{"compound": "tetragonal Sr2Cr3As2O2", "space_group": "I-4m2, No. 119", "system": "-1% biaxial strain parallel to (001)", "method": "HSEsol", "volume [Å³ per atom]": 16.4}
{"compound": "trigonal Rb2LiIrI6", "space_group": "P-3m1, No. 164", "system": "pressurized to 4 GPa", "method": "DFT (PBEsol)", "volume [Å³ per atom]": 30.3}